DFT results

[v2-sregTM] In3GaSe3S (Cm), -2% biaxial strain in the (100) plane: theoretical band-gap energy = 1.37 eV
[DFT-PBEsol] Zn2Au2LaCd (P-3m1), +0.75% uniaxial strain along [11-20]: average volume per atom = 20.1 Å3/atom
[BEEF-vdW] NiTa7 (I4/mmm), on the lattice of V7Ni: optical reflectance for 589 nm light = 71.83 %, RI at 589 nm = 3.609, k (589 nm) = 5.478, RI at 193 nm = 2.316, k (193 nm) = 2.805
[TPSS] TaFeLaBaO6 (Cm): net magnetic moment μ = 0.00 μB per atom
[DFT-PBEsol] AlGaCu2Se4 (Aem2): average volume per atom = 21.6 Å3/atom
[BLYP] Sn2AuNi9 (P4/mmm): net magnetic moment μ = 0.14 μB per atom
[MACE-MPA-0 (machine-learned potential)] Sc4SiGeTe2 (P2/m): VRH shear modulus G = 45.25 GPa, E_VRH = 111.0 GPa, VRH Poisson's ratio = 0.227, polycrystalline P-wave velocity = 5.176 km s⁻¹, speed of sound (shear waves, polycrystal) = 3.076 km s⁻¹, elastic Debye temperature θD = 355.3 K
[DFT-r2SCAN] Bi2VZr3Ti3 (P-62m), on the lattice of Hf3Zr3VBi2: electronic density of states near the Fermi level (within about 0.2 eV) = 1.012 states/eV per atom
[HSE06+D3(BJ)] C5H10CdN4O4S2 (P212121), at 6 GPa: theoretical band-gap energy = 5.17 eV
[DFT-PBEsol] Ag4TiMg (Cmmm): heat of formation = -0.10 eV/atom
[PET-OMAD-S (machine-learned potential)] WTa6 (R-3): bulk modulus K = 187 GPa
[DFT-PBEsol] Ni2Ba3O6 (I4/mmm), -1.6% biaxial strain in the (100) plane (remark: doubtful): average volume per atom = 14.4 Å3/atom